First-principles data

Formula; System; Functional; Remark; Thermochemical threshold energy at 0 K [eV]
gas-phase dissociative electron attachment e⁻ + GaMe2(dmp) → GaMe2⁻ + dmp; dmp: 3-dimethylaminopropyl; PBE0-D3(BJ)//ωB97X-D3(BJ); not checked against measurements; 2.79